DFT results

optB88-vdW on rev-vdW-DF2 geometries gives an ordered monolayer of the phosphonic acid C8H19O3P (R-PO(OH)2 → RPO3H* + H*, R = octyl, H* on a surface anion) on bare hexagonal La2O3(0001) (4.99 molecules per nm², 2 per cell) (remark: not checked against measurements; protons moved, so the layer isn't quite the equation's product; includes a rearrangement of the surface) a reaction energy per molecule (from the uncoated surface and the gas, negative if favourable) of -3.35 eV.

BEEF-vdW on rev-vdW-DF2 geometries predicts that an ordered monolayer of the thiol C11H22S (R-SH → RS* + ½ H2, R = undec-10-enyl) on bare Ir(111) (3.93 molecules per nm², 1 per cell) (remark: not checked against measurements; a thicker slab probably binds a little more strongly) has a reaction energy per molecule (from the uncoated surface and the gas, negative if favourable) of -2.02 eV.

rev-vdW-DF2 gives an ordered monolayer of the silanetriol C7H10O3Si (O-H* + R-Si(OH)3 → O-Si(OH)2R* + H2O, R = benzyl) on fully OH-capped 4H-SiC(0001) surface, one OH per topmost Si (4.07 molecules per nm², 2 per cell) (remark: not checked against measurements; on the hexagonally stacked one of this polytype's two terraces; the silanes aren't cross-linked) a reaction energy per molecule (from the uncoated surface and the gas, negative if favourable) of -0.66 eV and a reaction energy per area (from the uncoated surface and the gas, negative if favourable) of -2.7 eV/nm².

optB88-vdW on rev-vdW-DF2 geometries gives an ordered monolayer of the phosphonic acid C12H24F3O3P (R-PO(OH)2 → RPO3H* + ½ H2, R = 12,12,12-trifluorododecyl) on bare (0001)-oriented cobalt surface (3.81 molecules per nm², 1 per cell) (remark: not checked against measurements) a reaction energy per molecule (from the uncoated surface and the gas, negative if favourable) of -3.12 eV.

r2SCAN+rVV10 on rev-vdW-DF2 geometries gives an ordered monolayer of the carboxylic acid C13H26O2 (R-COOH → RCOO* + ½ H2, R = dodecyl) on pristine TiC(100) (5.36 molecules per nm², 1 per cell) (remark: not checked against measurements) a reaction energy per molecule (from the uncoated surface and the gas, negative if favourable) of -1.94 eV and a work function of the uncoated surface of 4.54 eV.

r2SCAN+rVV10 on rev-vdW-DF2 geometries predicts that an ordered monolayer of the carboxylic acid C12H25NO2 (R-COOH → RCOO* + H*, R = 11-aminoundecyl, H* on a surface anion) on bare α-Al2O3(0001) (5.11 molecules per nm², 1 per cell) (remark: not checked against measurements) has a reaction energy per molecule (from the uncoated surface and the gas, negative if favourable) of -3.22 eV.

rev-vdW-DF2 predicts that an ordered monolayer of the sulfonic acid C18H38O3S (R-SO3H → RSO3* + ½ H2, R = octadecyl) on pristine RuAl(110) (3.19 molecules per nm², 2 per cell) (remark: not checked against measurements; r2SCAN+rVV10's magnetism here may be an artefact) has a reaction energy per molecule (from the uncoated surface and the gas, negative if favourable) of -3.06 eV, a reaction energy per area (from the uncoated surface and the gas, negative if favourable) of -9.8 eV/nm² and a work function of the uncoated surface of 4.96 eV.

rev-vdW-DF2 gives an ordered monolayer of the phosphonic acid C8H19O3P (R-PO(OH)2 → RPO3H* + ½ H2, R = octyl) on bare (111)-oriented nickel surface (3.21 molecules per nm², 1 per cell) (remark: not checked against measurements) a reaction energy per molecule (from the uncoated surface and the gas, negative if favourable) of -2.02 eV, a reaction energy per area (from the uncoated surface and the gas, negative if favourable) of -6.5 eV/nm² and a work function of the uncoated surface of 5.38 eV.